DFT results

We ran rev-vdW-DF2 on Mg5Si (space group P-62m) (remark: doubtful) and found that its electronic DOS in a window of about ±0.2 eV centered on the Fermi energy is 0.338 states/eV per atom. We ran HSE06 on Cu₅Nb (space group F-43m) (with the lattice vectors of ZrCu₅) and found that its electronic DOS in a window of about ±0.2 eV centered on the Fermi energy is 0.367 states/eV per atom. We ran HSE06 on Au3Ag3Al2 (space group P-62m) and found that its electronic DOS in a window of about ±0.2 eV centered on the Fermi energy is 0.217 states/eV per atom. We ran PBEsol on Hf2MnVPt4 (space group Cmmm) (remark: doubtful) and found that its electronic DOS in a window of about ±0.2 eV centered on the Fermi energy is 0.871 states/eV per atom, its spin polarization near EF is -20.53 % and its maximum spin magnetic moment on a single atom is 3.316 Bohr magnetons.